Compound, Symmetry, Theory, net magnetization [μB/atom]
BePtSe2, P42/mmc, r²SCAN, 0.0